According to rMS-RPBEl, a neutral Na-on-Mn antisite defect (Na_Mn) in sodium manganese tin selenide (Na₂MnSnSe₄) (space group P-4) (32-atom cell) has a total magnetic moment per cell of 4 μ_B and a maximum atom-resolved spin moment of 4.345 μ_B.